Calculated properties

We ran DFT-r2SCAN on tetragonal KLa2Te2 [P4/nmm] and found that its ρ_calc is 4.44 g/cc, its energy above the convex hull of competing phases is 65 meV per atom, its cohesive energy per atom is 4.05 eV/atom and its density of states at the Fermi level is 0.60 per eV per atom.
When monoclinic KBiSe2 [C2/c] is calculated with DFT-r2SCAN, the ρ_calc is 5.00 g/cc, the energy above the convex hull of competing phases is 47 meV per atom and the cohesive energy per atom is 2.92 eV/atom.
When orthorhombic zirconium disilicide (ZrSi2) [Cmcm] is calculated with DFT-r2SCAN, the ρ_calc is 4.87 g/cc, the energy above the convex hull of competing phases is -4 meV per atom, the cohesive energy per atom is 5.67 eV/atom and the density of states at the Fermi level is 0.21 per eV per atom. In the lab, it shows a density of 4880 kg/m³, or 4.88 g/cm³ (orthorhombic).
When ZrP2O7 [Pnnm] is calculated with DFT-r2SCAN, the ρ_calc is 2.81 g/cc and the cohesive energy per atom is 6.07 eV/atom. Experimentally, ZrP2O7 (cubic, Pa-3) has a density of 3.135 g/cm³.